{"compound": "Al(CH3CH(CH2)CH3)2Cp adsorbed on Al-terminated Ni2Al3(10-11)", "method": "detailed balance with unit sticking on r²SCAN+rVV10//rev-vdW-DF2", "remark": "the same calculation in rev-vdW-DF2 missed its lab check on binding energies; an adsorbate's ring lies on the surface, and has nearly left its metal", "desorption rate constant at 200 °C, log10(k/s⁻¹)": -3.2, "desorption rate constant at 300 °C, log10(k/s⁻¹)": 0.8, "desorption rate constant at 400 °C, log10(k/s⁻¹)": 3.6}